First-principles data

Compound & Symmetry & System & Theory & Surface energy [J/m²] \\
\hline
monoclinic Sn₂Be₂AsP₃ & #5 & (311̄) slab & r2SCAN+rVV10 & 1.12 \\
orthorhombic manganese aluminate & #74 & (101) slab & DFT-r2SCAN & 1.43 \\